Computed values

[HSE06] chalcopyrite BeSiN₂, antisite silicon on the nitrogen sublattice: transition level above valence band (0/-1) = 3.63 eV, transition level below conduction band (0/-1) = 1.23 eV
[r²SCAN] NbPtGe (space group Pnma), (001) slab, terminated by Nb over Ge: outer atoms move out from slab middle (Nb) = -0.27 Å
[HSE06] BiCu₃S₃ (space group P2₁2₁2₁), antisite bismuth on the sulfur sublattice, 4a (0.12, 0.55, 0.75): transition level above valence band (+1/0) = 0.28 eV, transition level below conduction band (+1/0) = 1.43 eV, transition level above valence band (0/-1) = 0.66 eV, transition level below conduction band (0/-1) = 1.04 eV
[HSE06] monoclinic HfO₂ (space group P2₁/c), copper at an interstitial site complexed with silicon replacing hafnium: binding energy (positive if they attract) (Si_Hf(+1) + Cu_i(+2) → Si_Hf–Cu_i(+3)) = 1.16 eV, binding energy (positive if they attract) (Si_Hf(0) + Cu_i(+2) → Si_Hf–Cu_i(+2)) = 1.21 eV, binding energy (positive if they attract) (Si_Hf(0) + Cu_i(+1) → Si_Hf–Cu_i(+1)) = 1.08 eV, binding energy (positive if they attract) (Si_Hf(-1) + Cu_i(+1) → Si_Hf–Cu_i(0)) = 1.66 eV
[r²SCAN] wurtzite GaN, manganese replacing gallium complexed with indium replacing gallium: transition level above valence band (+2/+1) = 0.38 eV, transition level above valence band (+1/0) = 0.80 eV, transition level above valence band (0/-1) = 1.56 eV
[r2SCAN+rVV10] SiS₂ (space group P2₁/c), (100) slab, terminated by S over S and Si: cleavage energy = 14.7 meV/Å², tensile surface stress averaged over directions = 0.0 N/m
[r2SCAN with HSE06 band edges] half-Heusler YPdSb (space group F-43m), Sn on Sb's site, in the growth that favours it most (remark: Its formation energy is below zero at every Fermi level, so either the crystal takes up this defect in bulk, or a competing phase that would limit it isn't listed): formation energy with Fermi level at valence band top (charge 0) = -0.11 eV, formation energy with Fermi level at valence band top (charge -1) = -0.10 eV
[r²SCAN] PtCu₂Zn (space group P4/mmm), (111) slab, terminated by PtCu₂Zn over PtCu₂Zn: surface energy = 1.52 J/m2